rVV10 predicts that Ta substituting for Sn (TaSn) (next to 4 S and 2 Se) in Nb2Sn3S6Se4 (P1, no. 1) (1 in 6) (remark: doubtful: it relaxed to a cell whose proportions differ from the given one's by over 8%) has a ΔE_sub of -1.61 eV.

DFT-PBEsol predicts that Mg substituting for Ni in Ni2InO4 (I41/amd) (1 in 8) has a ΔE_sub of -4.29 eV.

DFT (LDA) gives Al substituting for Si (AlSi) in CdSiAs2 (P-4m2, no. 115) (1 in 8) (remark: doubtful: it includes the strain energy of another functional's geometry) a ΔE_sub of -0.99 eV.

DFT-PBEsol gives Hg substituting for Zn (site 1 of 2) in InZnBr3 (P1) (1 in 6) a ΔE_sub of 1.29 eV.

DFT-r2SCAN predicts that Lu substituting for Sc (LuSc) (site 2 of 2) in Sc3S4 (Cmmm, no. 65) (1 in 12) has a ΔE_sub of -0.18 eV.

DFT-r2SCAN gives Si substituting for Ga (SiGa) (site 2 of 4) in Sr3Ga8 (C2/m, no. 12) (1 in 24) a ΔE_sub of 0.04 eV.

MACE-MPA-0 (machine-learned potential) gives Ga substituting for Pt (GaPt) in Cs2PtCl4 (P4/mmm, no. 123) (1 in 4) a ΔE_sub of -0.49 eV.

DFT-HSE06 predicts that Zr substituting for Hf (ZrHf) (14-fold site) in Ti2Ni-type Hf2Pt (1 in 16) (remark: doubtful: it includes the strain energy of another functional's geometry) has a ΔE_sub of 0.06 eV.

r²SCAN+rVV10 gives Br substituting for Se (BrSe) (site 3 of 3) in Sc6BSe5 (C2/m, no. 12) (1 in 15) a ΔE_sub of 1.10 eV.

DFT-r2SCAN gives Sn substituting for Si (SnSi) in HfGe2Si3N8 (R-3m, no. 166) (1 in 6) (remark: doubtful: two programs disagree under PBEsol) a ΔE_sub of 3.74 eV.

DFT-PBEsol predicts that Zr substituting for Hf (ZrHf) in Hf4Co7Ge6 (Im-3m, no. 229) (1 in 8) has a ΔE_sub of -0.12 eV.

rVV10 predicts that Hf substituting for Ta (HfTa) (site 1 of 2) in 4Hc-TaSe2 (1 in 16) has a ΔE_sub of -0.82 eV.